First-principles data

crystal & symmetry & functional & mean atomic volume [A^3/atom] \\
\hline
monoclinic Cr$_{2}$Ag$_{2}$SbS$_{6}$ & C2/m & HSE06 hybrid DFT & 22.8 \\
tetragonal intermetallic CaNi$_{2}$In$_{2}$ & I4/mmm & DFT (PBEsol) & 19.3 \\
cubic intermetallic Nb$_{6}$CoRh & Pm$\bar{3}$ & r2SCAN meta-GGA & 16.6 \\
tetragonal La$_{2}$Y$_{2}$Sn$_{2}$O (lanthanum yttrium tin oxide) & I4/mmm & r2SCAN meta-GGA & 27.0 \\
trigonal CuGaTe$_{2}$ (copper gallium telluride) & P3m1 & r2SCAN meta-GGA & 27.6 \\
Nb2PdSi2 & P4/mbm & r2SCAN meta-GGA & 15.1 \\
tetragonal CaNi$_{4}$Sb$_{2}$ (calcium nickel antimonide) & P4$_{2}$/mnm & DFT (PBEsol) & 15.9 \\
monoclinic intermetallic TaV$_{3}$CrRh & Pm & DFT (PBEsol) & 13.5 \\